Calculated properties

tetragonal ordered Si0.25Ge0.75 in P-4m2, -1% biaxial strain in the (001) plane by GFN1-xTB (tight binding) → strain energy per atom 1.677 meV/atom, mean in-plane stress (negative in compression) -1.119 GPa